Simulation summary

According to rev-vdW-DF2, the Hf(CH₃NCH₂)* → Hf* + CH₃NCH₂* step on a HfSi(210) surface (b < c < a) terminated by Si (remark: this method puts whole depositions too far uphill) has a reaction energy with each species adsorbed separately of 1.04 eV.

According to PBEsol on r2SCAN geometries, interstitial Ni in amorphous Ni₅₅W₄₅ (relaxed from the largest voids, mean over sites) (remark: not checked against measurements; a learned potential made the glass) has a solution energy with bulk nickel as the reference state of 0.11 eV.

According to rev-vdW-DF2, the reaction Ir(acac)(CO)2* + O* → Ir(CH3C(O)CHC(CH2)O)(CO)2* + OH* on Ir(100) (acac: acetylacetonate) (remark: this method missed its lab check; no saddle was found on the path) has a barrier along the proposed path, relative to the separately adsorbed reactants of 0.72 eV.

According to LAK on r2SCAN geometries, an O atom (neighbours Ga at 1.79 Å (which has 4 O), Ga at 1.84 Å (4 O), Ga at 1.93 Å (5 O); 2.23 Å from the defect) at an O vacancy (charge +2; the missing O was bonded to 3 Ga; nearest metals Ga at 2.4 Å, Ga at 2.7 Å, Ga at 2.9 Å, Ga at 3.3 Å and Ga at 3.5 Å) in amorphous mixed oxide of indium, gallium and zinc in the atomic proportions 1:4:1 (remark: such values missed their lab check; a learned potential made the glass) has a ¹⁷O C_Q of 5.08 MHz and a η_Q of 0.38.